Simulation summary

| formula | space group | case | theory | remark | result |
|---|---|---|---|---|---|
| InNbO4 | P2/c | Bi substituting for Nb, 1 in 4 | r²SCAN | - | substitutional energy 7.3 eV |
| CsCl-type RhAl | - | Ru<sub>Al</sub> defect, x_Ru = 3.12% | WC | - | density of states within about 0.4 eV of the Fermi energy 0.382 states/eV per atom |
| tetragonal HfZr<sub>3</sub>CN<sub>3</sub> | P4mm, #99 | (110) surface plane, t<sub>film</sub> = 11.4 Å | r²SCAN+SOC | - | electron work function 2.4 eV |
| hexagonal CaAuAs | P6<sub>3</sub>mc, #186 | (11-20) surface plane, t<sub>film</sub> = 11.0 Å | LDA | - | EA 3.8 eV |
| CaAu4Al8Si | P4mm | Pt substituting for Au (site 4 of 4), 1 in 8 | r²SCAN+SOC | doubtful: it includes the strain energy of another functional's geometry | substitutional energy -1.0 eV |
| La2SnO | - | (001) film, about 9 Å thick (on the ordered crystal's own axes), with Lu for the outermost La | MGGAC | - | density of states within about 0.2 eV of the Fermi energy 0.224 states/eV per atom |
| tetragonal Cu<sub>2</sub>PS<sub>4</sub> | I-42m, #121 | - | r²SCAN+D3(BJ)+SOC | - | density of states within about 0.4 eV of the Fermi energy 0.691 states/eV per atom |
| orthorhombic ordered AlAs<sub>0.5</sub>Sb<sub>0.5</sub> | Pmc2<sub>1</sub>, #26 | (010) surface plane, t<sub>film</sub> = 21.7 Å | HISS | - | ionization potential (IP) 5.5 eV |